Calculated properties

[PET-OMat-S (machine-learned potential)] Ga3Al4As7 (R3m, No. 160), ordered R3m structure with 29% unlike-atom pairs: relative energy vs. the R3m ordering with 14% heteroatomic pairs = 0.054 meV per atom
[PET-MAD-S 1.6+D3(BJ) (machine-learned potential)] Ga4Al3As7 (R3m), R3m order with 43% unlike pairs: relative energy vs. the R3m ordering with 14% heteroatomic pairs = 1.018 meV per atom
[DFT-PBEsol] Zn7S4Se3 (R3m, No. 160), ordered R3m structure with 29% unlike-atom pairs: relative energy vs. the R3m ordering with 14% heteroatomic pairs = 0.094 meV per atom